First-principles data

* ThMg$_{16}$Al$_{12}$ (space group I$\bar{4}$3m), H interstitial: r2SCAN meta-GGA binding energy of one added H atom -0.27 eV, volume that one added H atom takes up 3.1 Å³, change of the cell's net moment with one H atom added 0.00 μB
* HfNb$_3$C$_4$ (space group Pm$\bar{3}$m), H interstitial: r2SCAN meta-GGA binding energy of one added H atom -1.54 eV, volume that one added H atom takes up 3.6 Å³, change of the cell's net moment with one H atom added 0.00 μB
* Ta3GaC (space group Cmcm), interstitial H: r2SCAN meta-GGA binding energy of one added H atom 0.10 eV, volume that one added H atom takes up 1.5 Å³, change of the cell's net moment with one H atom added 0.00 μB
* Hf$_4$N$_3$ (space group R3m), H interstitial: r2SCAN meta-GGA binding energy of one added H atom 1.03 eV, volume that one added H atom takes up 1.5 Å³, change of the cell's net moment with one H atom added -1.33 μB
* InSnSb (space group P3m1), H interstitial: r2SCAN+rVV10 binding energy of one added H atom -0.76 eV, volume that one added H atom takes up 6.0 Å³, change of the cell's net moment with one H atom added 0.00 μB
* LaPdSb (space group P6$_3$/mmc), H interstitial: r2SCAN+rVV10 binding energy of one added H atom -0.03 eV, volume that one added H atom takes up 3.1 Å³, change of the cell's net moment with one H atom added 0.00 μB
* Pd15InBi4 (space group P4/mmm), interstitial H: r2SCAN meta-GGA binding energy of one added H atom -0.02 eV, volume that one added H atom takes up 1.9 Å³, change of the cell's net moment with one H atom added 0.00 μB
* full-Heusler Ni$_2$ZrSn, H interstitial: r2SCAN meta-GGA binding energy of one added H atom -0.41 eV, volume that one added H atom takes up 3.5 Å³, change of the cell's net moment with one H atom added 0.00 μB